With PET-MAD-S 1.6 (machine-learned potential), we obtain for BaAsF [Cmcm] (+1% biaxial strain in the (001) plane) a mean atomic volume of 24.2 Å³/atom.